Computed values

amorphous In-Ga-Zn-O (In:Ga:Zn = 2:1:3), O atom (bonded to 1 In and 2 Ga; 2.53 Å from the defect) at interstitial H (charge -1; as H on metal; nearest metals Zn at 1.7 Å, Ga at 1.8 Å, In at 2.6 Å, Ga at 3.0 Å and Zn at 3.0 Å) by r2SCAN (remark: such values missed their lab check; a learned potential made the glass; usually not the lowest form at this charge) => quadrupole coupling C_Q of ¹⁷O 4.45 MHz, field-gradient asymmetry η 0.15